r²SCAN+rVV10 gives tetragonal (P42/nmc) HfO2 with Al on 12.5% of the cation sites and compensating vacancies on 3.12% of the O sites (clamped to the polar phase's (001) plane at +2% biaxial strain, in its own lowest orientation, one quasi-random Hf28Al4O62 cell) (remark: this method missed its lab check; a more distorted form of the stress-free polar phase is lower; the tetragonal cell is distorted, and is tetragonal only on average) a total energy relative to the ferroelectric orthorhombic (Pca2_1) film of -57.3 meV per formula unit.

LDA predicts that monoclinic (P21/c) HfO2 with Ba on 6.25% of the cation sites and compensating vacancies on 3.12% of the O sites (clamped to the polar phase's (001) plane at -2% biaxial strain, in its own lowest orientation, one quasi-random Hf30Ba2O62 cell) (remark: not checked against measurements; the monoclinic phase is strongly distorted) has a total energy relative to the ferroelectric orthorhombic (Pca2_1) film of 22.6 meV per formula unit.

r²SCAN+rVV10 gives La-doped tetragonal (P42/nmc) ZrO2 with La on 6.25% of cation sites and compensating vacancies on 1.56% of O sites (epitaxial constraint: polar phase (001), biaxial strain -3%, orientation of lowest energy for this phase, 1 SQS, Zr30La2O63) (remark: this method missed its lab check) a total energy relative to the ferroelectric orthorhombic (Pca2_1) film of -24.2 meV per formula unit.

HSE06 on r²SCAN+rVV10 geometries gives the antipolar Pbca phase of Hf0.5Zr0.5O2 with Ba substituted on 6.25% of the cation sites and 3.12% of the O sites vacant for charge compensation (epitaxial constraint: polar phase (001), biaxial strain 0%, orientation of lowest energy for this phase, 1 SQS, Hf15Zr15Ba2O62) (remark: not checked against measurements) a total energy relative to the ferroelectric orthorhombic (Pca2_1) film of -21.2 meV per formula unit.

HSE06 on r²SCAN+rVV10 geometries predicts that monoclinic (P21/c) HfO2 with In on 6.25% of the cation sites and compensating vacancies on 1.56% of the O sites (clamped to the polar phase's (001) plane at 0% biaxial strain, in its own lowest orientation, one quasi-random Hf30In2O63 cell) (remark: not checked against measurements) has a total energy relative to the ferroelectric orthorhombic (Pca2_1) film of -56.0 meV per formula unit.

r2SCAN predicts that polar orthorhombic (Pca21) HfO2 with La on 12.5% of the cation sites and compensating vacancies on 3.12% of the O sites (clamped to the polar phase's (001) plane at 0% biaxial strain, in its own lowest orientation, one quasi-random Hf28La4O62 cell) (remark: not checked against measurements) has a total energy relative to the ferroelectric orthorhombic (Pca2_1) film of 0.0 meV per formula unit.

PBEsol gives lanthanum and tantalum co-doped tetragonal-phase Hf0.5Zr0.5O2 (P42/nmc), at 6.25% and 6.25% of cation sites, respectively (epitaxial constraint: polar phase (001), biaxial strain -2%, orientation of lowest energy for this phase, 1 SQS, Hf14Zr14La2Ta2O64) (remark: the same calculation in r2SCAN+rVV10 missed its lab check) a total energy relative to the ferroelectric orthorhombic (Pca2_1) film of 10.8 meV per formula unit.

r²SCAN+rVV10 gives Ce-substituted Pbca Hf0.5Zr0.5O2 (antipolar orthorhombic), Ce/(all cations) = 12.5% (epitaxial constraint: polar phase (111), biaxial strain +2%, orientation of lowest energy for this phase, 1 SQS, Hf14Zr14Ce4O64) (remark: not checked against measurements) a total energy relative to the ferroelectric orthorhombic (Pca2_1) film of 2.8 meV per formula unit.

HSE06 on r²SCAN+rVV10 geometries gives P42/nmc-phase Hf0.5Zr0.5O2 (tetragonal) (epitaxial constraint: polar phase (011), biaxial strain 0%, orientation of lowest energy for this phase, 1 SQS, Hf16Zr16O64) (remark: the same calculation in r2SCAN+rVV10 missed its lab check) a total energy relative to the ferroelectric orthorhombic (Pca2_1) film of 57.9 meV per formula unit.

PBEsol predicts that Pca2₁ ZrO2:N (3.12% anion-site substitution, 1.56% of O sites vacant for charge compensation) (in its most stable orientation for a coherent match to the (001) plane of the polar polymorph under -2% biaxial strain, Zr32O61N2 supercell) (remark: not checked against measurements) has a total energy relative to the ferroelectric orthorhombic (Pca2_1) film of -25.1 meV per formula unit.

r²SCAN+rVV10 gives polar orthorhombic (Pca21) HfO2 with Y on 6.25% of the cation sites and compensating vacancies on 1.56% of the O sites (clamped to the polar phase's (001) plane at -2% biaxial strain, in its own lowest orientation, one quasi-random Hf30Y2O63 cell) (remark: not checked against measurements) a total energy relative to the ferroelectric orthorhombic (Pca2_1) film of -24.8 meV per formula unit.

HSE06 on r²SCAN+rVV10 geometries predicts that Sr-doped tetragonal (P42/nmc) Hf0.5Zr0.5O2 with Sr on 6.25% of cation sites and compensating vacancies on 3.12% of O sites (epitaxial constraint: polar phase (111), biaxial strain -2%, orientation of lowest energy for this phase, 1 SQS, Hf15Zr15Sr2O62) (remark: the same calculation in r2SCAN+rVV10 missed its lab check; the tetragonal cell is distorted, and is tetragonal only on average) has a total energy relative to the ferroelectric orthorhombic (Pca2_1) film of -39.5 meV per formula unit.

r²SCAN+rVV10 predicts that Zn-doped tetragonal (P42/nmc) ZrO2 with Zn on 3.12% of cation sites and compensating vacancies on 1.56% of O sites (epitaxial constraint: polar phase (111), biaxial strain -2%, orientation of lowest energy for this phase, 1 SQS, Zr31ZnO63) (remark: this method missed its lab check) has a total energy relative to the ferroelectric orthorhombic (Pca2_1) film of -5.0 meV per formula unit.

r²SCAN+rVV10 predicts that monoclinic (P21/c) ZrO2 (clamped to the polar phase's (011) plane at +3% biaxial strain, in its own lowest orientation) (remark: not checked against measurements) has a total energy relative to the ferroelectric orthorhombic (Pca2_1) film of -19.5 meV per formula unit.

HSE06 on r²SCAN+rVV10 geometries predicts that Sc-doped tetragonal (P42/nmc) Hf0.5Zr0.5O2 with Sc on 12.5% of cation sites and compensating vacancies on 3.12% of O sites (epitaxial constraint: polar phase (001), biaxial strain 0%, orientation of lowest energy for this phase, 1 SQS, Hf14Zr14Sc4O62) (remark: the same calculation in r2SCAN+rVV10 missed its lab check) has a total energy relative to the ferroelectric orthorhombic (Pca2_1) film of 15.7 meV per formula unit.

HSE06 on r²SCAN+rVV10 geometries gives Sr-doped monoclinic Hf0.5Zr0.5O2 (P21/c) with Sr on 3.12% of cation sites and charge-compensating vacancies on 1.56% of O sites (epitaxial constraint: polar phase (001), biaxial strain 0%, orientation of lowest energy for this phase, 1 SQS, Zr16Hf15SrO63) (remark: not checked against measurements) a total energy relative to the ferroelectric orthorhombic (Pca2_1) film of -42.2 meV per formula unit.

r2SCAN gives the polar Pca2₁ phase of ZrO2 with 12.5 cat.% Ce (epitaxial constraint: polar phase (001), biaxial strain -2%, orientation of lowest energy for this phase, 1 SQS, Zr28Ce4O64) (remark: not checked against measurements) a total energy relative to the ferroelectric orthorhombic (Pca2_1) film of -22.7 meV per formula unit.

r²SCAN+rVV10 gives HfO2:Gd (Pca2₁, 12.5% cation-site substitution, 3.12% of O sites vacant for charge balance) (epitaxial constraint: polar phase (111), biaxial strain 0%, orientation of lowest energy for this phase, 1 SQS, Hf28Gd4O62) (remark: not checked against measurements) a total energy relative to the ferroelectric orthorhombic (Pca2_1) film of 0.0 meV per formula unit.

HSE06 on r²SCAN+rVV10 geometries gives Sr-doped tetragonal (P42/nmc) HfO2 with Sr on 6.25% of cation sites and compensating vacancies on 3.12% of O sites (epitaxial constraint: polar phase (111), biaxial strain -2%, orientation of lowest energy for this phase, 1 SQS, Hf30Sr2O62) (remark: the same calculation in r2SCAN+rVV10 missed its lab check; the tetragonal cell is distorted, and is tetragonal only on average) a total energy relative to the ferroelectric orthorhombic (Pca2_1) film of -43.3 meV per formula unit.

LDA predicts that monoclinic (P21/c) HfO2 with Ti on 6.25% of the cation sites (clamped to the polar phase's (001) plane at 0% biaxial strain, in its own lowest orientation, one quasi-random Hf30Ti2O64 cell) (remark: not checked against measurements) has a total energy relative to the ferroelectric orthorhombic (Pca2_1) film of -48.7 meV per formula unit.

r²SCAN+rVV10 predicts that ZrO2, polar orthorhombic Pca21 structure, O sublattice 3.12% vacant with no charge compensation (in its most stable orientation for a coherent match to the (001) plane of the polar polymorph under -2% biaxial strain, Zr32O62 supercell) (remark: not checked against measurements) has a total energy relative to the ferroelectric orthorhombic (Pca2_1) film of -19.8 meV per formula unit.

r²SCAN+rVV10 gives ZrO2:Gd (Pca2₁, 12.5% cation-site substitution, 3.12% of O sites vacant for charge balance) (epitaxial constraint: polar phase (111), biaxial strain +2%, orientation of lowest energy for this phase, 1 SQS, Zr28Gd4O62) (remark: not checked against measurements; the polar phase is strongly distorted; a more distorted form of the stress-free polar phase is lower; the best-oriented polar phase is strongly distorted) a total energy relative to the ferroelectric orthorhombic (Pca2_1) film of 0.0 meV per formula unit.

r2SCAN predicts that polar orthorhombic (Pca21) HfO2 with Sc on 6.25% of the cation sites and compensating vacancies on 1.56% of the O sites (clamped to the polar phase's (111) plane at -2% biaxial strain, in its own lowest orientation, one quasi-random Hf30Sc2O63 cell) (remark: not checked against measurements) has a total energy relative to the ferroelectric orthorhombic (Pca2_1) film of -1.2 meV per formula unit.

HSE06 on r²SCAN+rVV10 geometries gives monoclinic (P21/c) HfO2 with N on 3.12% of the anion sites and compensating vacancies on 1.56% of the O sites (clamped to the polar phase's (001) plane at 0% biaxial strain, in its own lowest orientation, Hf32O61N2 cell) (remark: not checked against measurements) a total energy relative to the ferroelectric orthorhombic (Pca2_1) film of -65.3 meV per formula unit.